Simulation summary

1. 4H-silicon carbide [P63mc], vacancy-nitrogen pair (VSi–NC): r2SCAN (remark: N_C–v_Si can rearrange into a lower defect; v_Si(-4) may not be converged; v_Si can rearrange into a lower defect) pair binding energy (N_C^• + V_Si′′′′ ⇌ (N_C–V_Si)′′′, positive if bound) 3.46 eV